Simulation summary

N_O in a-InGaZnO4, at an O site originally bonded to Zn at 1.96 Å, In at 2.03 Å, In at 2.08 Å
functional: hybrid DFT (HSE06)
remark: a learned potential made the glass; not checked against measurements, and a related check on crystals missed; the RPA puts such levels lower in energy; one site in one model
transition level below conduction band (+1/-1): 0.79 eV

dehydrated amorphous SiO2 with 1.4 free OH groups per nm² and strained, exposed Si atoms, reaction BCl3 → BCl2* + Cl*, 1.45 nm² cell
functional: optB88-vdW//r2SCAN+rVV10
remark: not checked against measurements; one patch of a glass that a learned potential made; the slab has a lower form
reaction energy (from the separated reactants to the adsorbed products): -1.85 eV